DFT results

According to HISS, NbTaMo4 in Cmmm has a calculated electronic band gap of 0.00 eV. According to DD-PBE0, BeZn₂S₃ in Imm2 has a calculated electronic band gap of 4.36 eV. According to HSE06, GeTiO4 in Cc (-1% biaxial strain in the (100) plane) has a calculated electronic band gap of 6.22 eV. At the HSE06 level, Al2Se2Te in I41md (-3% uniaxial strain along [100]) shows a calculated electronic band gap of 3.24 eV.